a-HfO2 (6.7 OH/nm²), reaction HfCl4 → HfCl3* + Cl* at a full inhibitor layer of methanethiol (bound by MeSH + OH* → CH3S* + H2O; 3.3 per nm²), less one molecule per cell,, 1.19 nm² supercell, gas pressure 10 Pa by transition-state theory on optB88-vdW//r2SCAN+rVV10 (remark: not checked against measurements; one patch of a glass that a learned potential made; with estimated vibrations) => decadic logarithm of the rate coefficient in s⁻¹ for reaction out of the adsorbed state at 250 °C 5.0